DFT results

r2SCAN gives Mg as a dilute alloying solute in B2 Co6 Ge1 in Immm, orthorhombic a ΔH_sol(Mg on Ge site) of 0.81 eV, an E_sol(Mg_Ge) at the solubility limit of 1.23 eV and a ΔV per Mg-for-Ge substitution of 1.7 Å³.